Computed values

r2SCAN run on Pt-Ag-Zn compound PtAgZn₂ (P4/mmm, No. 123) finished: R at λ = 450 nm = 49 %, R at λ = 550 nm = 54 %, R at λ = 633 nm = 66 %, R at λ = 650 nm = 68 %